titanium nitride [Fm-3m], Al_{i}
functional: RPBE on r2SCAN geometries
remark: not checked against measurements
E_sol(Al) vs. bulk Al: 7.68 eV

additional zinc atom in the amorphous Ta2N matrix, relaxed from the largest voids, mean over sites
functional: r2SCAN
remark: not checked against measurements; a learned potential made the glass; the glass settled further at some sites
insertion energy relative to bulk Zn: 0.11 eV